DFT results

At the DFT-HSE06 level, a Si vacancy with added 4 H near the interface of Si3N4 on Si(001) (1.2 Å into the Si from interface 1) (remark: one site in one model; includes a wider rearrangement of the stack; its rebonding leaves an atom further out short of a bond; not checked against measurements) shows a binding energy (positive if bound) relative to 4 separate atoms of interstitial H 8.5 Å into the Si (Fermi level at the VBM of Si) of 5.23 eV.